Calculated properties

CdI2-type hafnium(IV) selenide, +1.6% [11-20] uniaxial strain, lateral dimensions fixed by PET-MAD-S 1.6+D3(BJ) (machine-learned potential) => lowest optical phonon at the zone centre (negative if imaginary) 109.5 cm⁻¹
cadmium pyroborate (Cd2B2O5) [#2] by PBE (remark: doubtful) => hole mass (harmonic mean over directions) 4.103 m_e